Calculated properties

- orthorhombic AgTe₅ (No. 63): r²SCAN+D4 interlayer sliding barrier 7.85 meV Å⁻², sliding barrier ΔE_slide (larger value if there are two inequivalent gaps) 7.85 meV Å⁻²
- PdTe5 (P2/m), (001) surface: RPBE O adsorption energy (RPBE) 1.833 eV, RPBE Ead(OOH) 4.33 eV, ΔE_O* − ΔE_OOH* from RPBE -2.50 eV
- orthorhombic Ni₄Pd (No. 71): r2SCAN meta-GGA density 9.84 g/cc, energy relative to competing phases 42 meV/atom, atomization energy per atom 4.51 eV per atom, electronic DOS g(EF) 1.20 per eV per atom
- monoclinic InSe₂ (No. 12): r²SCAN+rVV10 E_f -0.51 eV per atom
- Nd6OsTe2 (P-62m): HSE06 hybrid DFT (remark: 4f levels left out) calculated band gap 0.00 eV
- wurtzite-stannite copper zinc germanium sulfide (010): the study of adsorption in HSE06 (starting from r²SCAN's structures) HSE06 ΔE_ads(H) 1.17 eV
- orthorhombic Ag₃AsSe₄ (No. 31): HSE06 hybrid DFT calculated smallest direct gap 0.96 eV, calculated band gap including spin-orbit coupling 0.92 eV
- cubic Hf₃NTl (No. 221): r2SCAN meta-GGA average volume per atom 17.7 A^3/atom
- AgIn3P2Te2 (P-4m2), interstitial Cd: r²SCAN+rVV10 (remark: with one Ag atom pushed out of its site, may include the filling of a band, with the framework broken) single-atom cadmium binding energy in the host -1.55 eV
- triclinic Bi₃Ge₆HfO₁₈ (No. 1): r2SCAN meta-GGA (remark: the magnetic order is undecided) maximum local magnetic moment 0.13 μ_B, volume magnetization μ0M 0.03 T
- cubic Pd₃Se₄ (311) (No. 227): RPBE surface energy 0.38 J/m²
- orthorhombic FeGe₂Mn₃ (010) (No. 72): RPBE (remark: on (010), next to Mn) dissociative chemisorption energy of H₂ with fragments on neighbouring sites at the RPBE level 0.72 eV
- rhombohedral Cu₈Ge₃ (No. 167): r²SCAN+rVV10 E_f 0.05 eV per atom
- Er5As4Se (Immm): r²SCAN+rVV10 (remark: 4f moments left out) magnetic moment per atom 0.00 μB/atom
- orthorhombic HoRh₄Si₂ (011) (No. 62): r2SCAN meta-GGA E_vac − EF 4.16 eV
- In5SnSb3Te (P1): r²SCAN+rVV10 shear modulus G 20 GPa, E 52 GPa
- HfTaB3 (Cmcm): r2SCAN meta-GGA average volume per atom 10.4 A^3/atom
- cubic CoHf₂Tc (No. 225): r2SCAN meta-GGA calculated band gap 0.00 eV
- rhombohedral MgHfO₃ (magnesium hafnate) (No. 148): r2SCAN meta-GGA average volume per atom 11.5 A^3/atom
- tetragonal CuInSe₄Si (No. 82): r²SCAN+rVV10 E_f -0.52 eV per atom
- orthorhombic GeO₂ (germanium dioxide) (No. 72): r2SCAN meta-GGA density 3.74 g/cc, energy relative to competing phases 84 meV/atom, atomization energy per atom 4.92 eV per atom [expt.: GeO2 (phase not stated): density = 4.228 g/cm³ (298 K); GeO2 (tetragonal, P42/mnm): cohesive energy = 4.9919 eV per atom (0 K)]
- cubic O₃RaZr (No. 221): r2SCAN meta-GGA E_f -3.52 eV per atom
- Bi2NiO6 (P321): r²SCAN+rVV10 density 8.45 g/cc, energy relative to competing phases 33 meV/atom, atomization energy per atom 4.08 eV per atom
- triclinic Cd₄Hg₇MoS₄Te₈ (No. 1): r²SCAN+rVV10 E_f -0.23 eV per atom